DFT results

Q: What does PBEsol give for Ti4RuFe3 in I4/mmm (I4/mmm chemical order, 50% hetero-pairs)?
A: The enthalpy of formation is -0.53 eV atom⁻¹.

Q: What does HSE06 give for PdPtLiZn in I4/mmm (remark: without LO-TO splitting)?
A: The highest optical phonon frequency at Γ is 442 cm-1.

Q: What does r2SCAN give for Fe13Sn3 in Pm-3m?
A: The DOS near EF (about ±0.4 eV) is 0.584 states/eV per atom, the spin polarization around the Fermi energy is -43.14 % and the maximum local spin moment is 2.893 Bohr magnetons.

Task: estimate the HSE06 result for Rb2K2AgAuSb2 in Pm.
Answer: average volume per atom 36.6 Å³ per atom